r2SCAN+D3(BJ) run on TeSe2 (#5), -0.75% biaxial strain in the (010) plane finished: density ρ = 5.512 g cm⁻³, out-of-plane strain normal to (010) = 0.879 %